bare ruthenium(0001), reaction Hf(NEtMe)4 → Hf(NEtMe)3* + NEtMe* (Hf(NEtMe)4 = tetrakis(ethylmethylamido)hafnium) at a full inhibitor layer of bis(dimethylamino)dimethylsilane (bound by SiMe2(NMe2)2 → SiC6H17N2* + ½ H2; 1.9 per nm²), 1.57 nm² cell; rev-vdW-DF2//r2SCAN+rVV10 (remark: not checked against measurements; a product has no bond to the surface, and might desorb; other bonds change too; the inhibitors move aside, over an unknown barrier); reaction energy (from the separated reactants to the adsorbed products): 1.41 eV
CH₂NH₂* -> CHNH₂* + H* on RhSi(011) with the MnP structure, Si-terminated, in the b < a < c setting; r2SCAN+rVV10//rev-vdW-DF2 (remark: not checked against measurements); reaction energy (each species adsorbed separately): 0.46 eV
dissociation of adsorbed CH₃C(O)NCH into adsorbed CH₃C(O)NC and H on Co(0001); r2SCAN+rVV10//rev-vdW-DF2 (remark: not checked against measurements); reaction energy (each species adsorbed separately): -0.13 eV
CH₃CCH₃* → CH₃CCH₂* + H* on the Si/Ti-terminated C54-TiSi₂(131) surface (lattice parameters a < b < c); optB88-vdW//rev-vdW-DF2 (remark: not checked against measurements); reaction energy (each species adsorbed separately): 0.06 eV
Mo–F bond cleavage in adsorbed MoF on Mo(111), leaving Mo* and F*; r2SCAN+rVV10//rev-vdW-DF2 (remark: this method puts whole depositions too far uphill); reaction energy (each species adsorbed separately): 0.43 eV
Ta(CH₃)₃Cl₂(a) + H(a) → Ta(CH₃)₂Cl₂(a) + CH₄(a) on Al₃Ta(110) (Al-terminated); r2SCAN+rVV10//rev-vdW-DF2 (remark: this method puts whole depositions too far uphill; an adsorbed state has a lower form, perhaps behind a barrier); reaction energy (each species adsorbed separately): -2.46 eV
bare platinum(111), reaction Mo(MeCp)(CO)2(NO) → C8H6MoNO3* + H* (by C-H scission; Mo(MeCp)(CO)2(NO) = dicarbonyl(methylcyclopentadienyl)(nitrosyl)molybdenum), 1.07 nm² cell; rev-vdW-DF2//r2SCAN+rVV10 (remark: not checked against measurements; its electronic state is in doubt); reaction energy (from the separated reactants to the adsorbed products): -2.40 eV
CHCHC* → CHC* + CH* on Rh(111) precovered with 4.0 N atoms/nm², 1.01 nm² cell; rev-vdW-DF2 (remark: not checked against measurements); reaction energy (each species adsorbed separately): 0.27 eV